Computed values

Q: What does PBEsol give for Sc-doped Cu(111)/bcc Ta(110) coincidence interface (one impurity atom per 0.78 nm², near-coincidence match of 14:10 surface cells, in-plane rotation 10.2°, misfit accommodated by straining the tantalum 3.1% and -2.7%) (remark: the same calculation in r2SCAN missed its lab check; an idealized interface, with no sites tried inside the Ta; the conductor would break within itself first)?
A: The Rice-Wang change in the work of separation per solute atom (negative if embrittling) (solute on the Ta fracture surface) is 0.41 eV.